DFT results

Task: estimate the LDA result for the neutral point defect Ni_{Sn} in Ni7Sn [No. 225] (32-atom cell).
Answer: N(E) within ~0.4 eV of EF 1.582 states/eV per atom, spin polarisation near the Fermi level -34.56 %, total magnetization of the cell 10.23 μ_B and largest single-site spin moment (m_max) 0.480 μ_B

Q: What does BEEF-vdW give for PtPd3Ni4 [No. 12]?
A: The N(E) within ~0.4 eV of EF is 1.468 states/eV per atom and the largest single-site spin moment (m_max) is 0.761 μ_B.

Q: What does r2SCAN+rVV10 give for the point defect P_{N} in CrNbCN [No. 123] (1 in 8)?
A: The N(E) within ~0.4 eV of EF is 0.353 states/eV per atom, the total magnetization of the cell is 0.000 μ_B and the largest single-site spin moment (m_max) is 2.622 μ_B.

Q: What does HSE06 give for ordered In0.5Ga0.375Al0.125Se [No. 111]?
A: The N(E) within ~0.4 eV of EF is 0.100 states/eV per atom.

Task: estimate the HSE06 result for Sc3GeS2 [No. 164].
Answer: N(E) within ~0.4 eV of EF 0.297 states/eV per atom

Task: estimate the TM result for the point defect N_{C} (next to 3 Hf and 3 W) in Hf2Nb2WC5 [No. 160] (1 in 20).
Answer: N(E) within ~0.4 eV of EF 0.283 states/eV per atom

Task: estimate the r²SCAN result for the neutral point defect V_{Ge} in Cu2GeSTe2 [No. 8] (30-atom cell).
Answer: N(E) within ~0.4 eV of EF 0.456 states/eV per atom

Q: What does r²SCAN give for a neutral B vacancy in ScRhNi2B [P4/mmm] (30-atom cell)?
A: The N(E) within ~0.4 eV of EF is 0.485 states/eV per atom.